DFT results

- monoclinic ZrO2 [#14], manganese dopant on a zirconium site, charge -1, spin 2, about C1 symmetry, nucleus: Zr with 7 O at 2.06 to 2.31 Å, 3.3 Å from the atom with the most spin: PBEsol on HSE06 geometries (remark: hardly checked against measurements for such a metal; the isotropic part lacks core polarization) ⁹¹Zr anisotropic hyperfine coupling constant b (A∥ = a + 2b) -0.35 MHz
- rutile SnO2 [P42/mnm], vanadium (V, which isn't a vacancy) on Sn's site, charge 0, spin 1/2, about D2h symmetry, nucleus: O with 3 Sn at 2.05 to 2.06 Å, 3.63 Å from the atom with the most spin, mean of 4 alike: HSE06 ¹⁷O A_iso -0.71 MHz, A_dip(¹⁷O) (A∥ = A_iso + 2A_dip) -0.21 MHz, ¹⁷O nuclear quadrupole coupling e²Qq/h 6.74 MHz, η 0.13, Voronoi spin population of the atom 0.000 electrons
- ScAl [#221], free-standing 0.49 nm thick (111) film, thickness 5 atomic layers, two Al-terminated surfaces, T = 300 K, I ∥ [1-21]: RPBE on rescaled r2SCAN geometries (remark: not checked against measurements; partly reconstructed from the ideal cut; functionals differ widely on its moments) conductance per unit width in the ballistic limit 3.57 G₀/nm, area-normalized ballistic conductance 0.561 ×10¹⁵ S/m², bulk-normalized ballistic conductance per area 1.46, conductivity normalised by its bulk value at the same constant τ 0.862
- dissociation of adsorbed (CH3)2NNH2 into CH3N(CH2)NH2* and H* on Ru(0001) bearing 2.9 trimethylenemethane per nm², 1.02 nm² cell, tmm: trimethylenemethane: rev-vdW-DF2 (remark: the barrier may be too high, as the path starts above the reactants' lowest state) C-H bond length in the transition state (breaking bond) 1.45 Å, modulus of the imaginary harmonic frequency of the transition structure on a rigid slab 862 1/cm, transition-state net Bader charge of the adsorbate -0.03 e, ZPE(TS) − ZPE(reactant state) -0.14 eV
- amorphous In-Ga-Zn-O (In:Ga:Zn = 2:1:3), O atom (bonded to 1 In and 3 Zn; 2.55 Å from the defect) at interstitial H (charge -1; as a hydroxyl; nearest metals Zn at 2.1 Å, Zn at 2.3 Å, Zn at 2.4 Å, In at 2.5 Å and In at 2.7 Å): r2SCAN (remark: not checked against measurements; a learned potential made the glass; the structure isn't a minimum in HSE06; metals trap two of the electrons, and in HSE06 such forms are almost never as stable as charge +1; includes a lasting rearrangement of the glass; without the cell's charged background, about 0.2 eV higher per unit of positive charge; with the core hole its sign may differ) ΔEB(O 1s, initial state) with respect to the pristine-film O average -0.01 eV, O 1s BE shift (initial state only, same atom, defective minus pristine) -0.07 eV
- an O vacancy near the interface of HfO2/SiO2 on Si(001), 3.6 Å into the amorphous HfO2 from interface 3, the second interface of SiO2 with HfO2, at a site bonded to 3 Hf: HSE06 (remark: one site in one model; not converged with the cell's size; a lower structure may be missing; this method missed its lab check; includes rebonding) offset ΔQ of the potential energy minima in the configuration coordinate diagram, +2/0 20.2 amu^½ Å
- bond scission in CH3OH* to give CH3* and OH* on Rh(211) with a pre-existing CO adlayer of density 9.4 nm⁻², in-plane cell area 1.07 nm²: harmonic transition-state theory on rev-vdW-DF2 (remark: this method missed its lab check on clean surfaces' barriers) log₁₀ of the forward rate constant kf (s⁻¹) at 200 °C -7.4, log₁₀ of the forward rate constant kf (s⁻¹) at 300 °C -3.9, log₁₀ of the forward rate constant kf (s⁻¹) at 400 °C -1.4, log10 of the unblocked reaction probability per gas-surface encounter at 300 °C (no blocking by the layer) -14.7
- SiF3CH3* → SiF2CH3* + F* on Si-terminated HfSi(210) (b < c < a): rev-vdW-DF2 (remark: DFT didn't follow the whole path) Si-F bond length in the transition state (breaking bond) 2.22 Å, modulus of the imaginary harmonic frequency of the transition structure on a rigid slab 73 1/cm, transition-state net Bader charge of the adsorbate -0.83 e, ZPE(TS) − ZPE(reactant state) -0.05 eV